First-principles data

When MgCdTe2 (P3m1, No. 156) is calculated with HSE06@PBE, the calculated width of the largest electronic gap close to EF is 2.289 eV and the calculated occupied-unoccupied gap is 2.289 eV. We ran PBE on Hf4TiCrN6 (Cmmm, No. 65) and found that its magnetic moment is 0.24 μ_B/atom.